DFT results

We ran r2SCAN ΔSCF on r2SCAN+rVV10 geometries on an N atom (bonded to 2 C and Si, and to Cu of the surface) of intact adsorbed SiMe3(NMe2) on bare Cu(111) (coverage 1.14 per nm²) (remark: not checked against measurements) and found that its N 1s BE shift (initial-state only, adsorbate-free surface WF added, vs. N bound to 2 C and Si in TMSDMA gas) is 2.43 eV.
When an N atom (bonded to 2 C and Ta; one of 5 alike) of intact adsorbed Ta(NMe2)5 on Ru(0001) surface with a 1/4 ML p(2×2) oxygen adlayer in hcp hollow sites (coverage 0.99 per nm²) is calculated with r2SCAN ΔSCF on r2SCAN+rVV10 geometries (remark: not checked against measurements), the initial-state part of the N 1s shift (relative to N bonded to 2 C and Ta in gaseous Ta(NMe2)5, 1.44, 1.45 and 2.03 Å from its heavy neighbours, after adding the adsorbate-free surface's work function) is 1.95 eV.
When an N atom (bonded to 2 C and Si) of intact adsorbed SiH3(NiPr2) on clean (100) surface of TiN (coverage 0.86 per nm²) is calculated with r2SCAN ΔSCF on r2SCAN+rVV10 geometries (remark: its lab check passed, but had no case like this), the N 1s CLS in the initial-state approximation, relative to the substrate peak is 0.73 eV.
When a surface N atom (bonded to 2 Si, and to F of the adsorbate; 2.8 Å below the adsorbate-free surface's top heavy atom) beside reacted F2 (split into F (on N) and F (on Si)) on β-Si3N4(0001) with 6.0 F and 6.0 NH per nm² (coverage 0.67 per nm²) is calculated with r2SCAN ΔSCF on r2SCAN+rVV10 geometries (remark: its lab check passed, but had no case like this; other products may be lower), the N 1s CLS in the initial-state approximation, relative to the substrate peak is 2.24 eV.